Calculated properties

- gaseous Ga(NCO), name: (isocyanato)gallium: ωB97M-V//ωB97X-D3(BJ) Ga 4p AO contribution to the excess-electron MO (optimized anion) 96 %, rms radius of the anion orbital holding the extra electron after geometry relaxation 2.7 angstrom
- gaseous GaH2(NHMe), name: dihydrido(methylamido)gallium: ωB97M-V//ωB97X-D3(BJ) (remark: the ion is at best metastable) Ga 4p AO contribution to the excess-electron MO (optimized anion) 64 %, Ga 4s AO contribution to the excess-electron MO (optimized anion) 12 %, N 2p AO contribution to the excess-electron MO (optimized anion) 10 %, H 1s AO contribution to the excess-electron MO (optimized anion) 7 %, share of the attached electron's orbital in the relaxed anion not accounted for by the isolated atoms' occupied shells 6 %, rms radius of the anion orbital holding the extra electron after geometry relaxation 2.3 angstrom